clean Mo(110) surface, one impact of a neutral 5 eV F atom, at normal incidence, lateral offsets 0.87 Å from Mo at the top and 0.84 Å from Mo 2.1 Å down from the top, surface at 0 K
functional: PBEsol on r2SCAN geometries
remark: not checked against measurements; one trajectory, not a mean
ΔE_final of the relaxed F-holding slab and everything that left it, at rest, relative to the untouched slab plus free F: -5.27 eV

α-cristobalite SiO₂(101) surface with 4.9 single silanol groups per nm², surface O atom (bonded to 2 Si, and to Mg of the adsorbate; 1.7 Å below the adsorbate-free surface's top heavy atom) beside the adsorbed product of the step O-Mg(C5H5)* + O3 → O-Mg(C5H5O3)* (earlier: MgCp2 binds at O-H and loses Cp as CpH), adsorbed at an areal density of 0.61/nm²
functional: r2SCAN on r2SCAN+rVV10 geometries
remark: the product may have lower forms
ground-state QTAIM charge of O: -1.65 e
final-state partial charge on O from Bader analysis, including the charge of the core hole: -0.94 e